{"formula": "Nd3CuGe2", "sg": "Pnma, #62", "xc": "DFT-r2SCAN", "density [g/cm³]": 7.09, "energy above competing phases [meV/atom]": 19, "states at Fermi level [per eV per atom]": 0.44}
{"formula": "NbNi2B2", "sg": "C2/m, #12", "xc": "DFT-r2SCAN", "density [g/cm³]": 7.76, "energy above competing phases [meV/atom]": 130, "cohesive energy [eV/atom]": 6.06, "states at Fermi level [per eV per atom]": 0.62}
{"formula": "UGe2", "sg": "Cmmm, #65", "xc": "DFT-r2SCAN", "density [g/cm³]": 9.99, "energy above competing phases [meV/atom]": -35, "cohesive energy [eV/atom]": 4.81, "states at Fermi level [per eV per atom]": 0.54}
{"formula": "SmInS3", "sg": "Pnma", "expt.": "SmInS3 (orthorhombic, Pbam): density = 5.08 g/cm³ (directly measured density)", "xc": "DFT-HSE06", "density [g/cm³]": 5.73, "energy above competing phases [meV/atom]": 80}
{"formula": "CuMnZrS4", "sg": "Imma", "xc": "DFT-r2SCAN", "density [g/cm³]": 4.17, "energy above competing phases [meV/atom]": 11, "cohesive energy [eV/atom]": 4.69, "states at Fermi level [per eV per atom]": 0.27}
{"formula": "PuPt2", "sg": "Fd-3m", "xc": "DFT-r2SCAN", "density [g/cm³]": 18.43, "energy above competing phases [meV/atom]": -56, "cohesive energy [eV/atom]": 5.89, "states at Fermi level [per eV per atom]": 0.90}
{"formula": "CdAlSbS", "sg": "R3m", "xc": "DFT-r2SCAN", "density [g/cm³]": 4.45, "energy above competing phases [meV/atom]": 18, "cohesive energy [eV/atom]": 3.12}
{"formula": "MnFe3Si8", "sg": "P4/mmm, #123", "xc": "DFT-r2SCAN", "density [g/cm³]": 5.00, "energy above competing phases [meV/atom]": 67, "cohesive energy [eV/atom]": 4.75, "states at Fermi level [per eV per atom]": 0.34}